DFT results

When N on C's site near the interface of SiO2 on the polar faces of 4H-SiC (3.9 Å into the 4H-SiC from interface 1, the Si face, (0001), of 4H-SiC against SiO2, at a site bonded to 4 Si) is calculated with HSE06 (remark: one site in one model; shallow levels aren't counted), the most stable charge state from the VBM to the CBM of 4H-SiC is 1 e.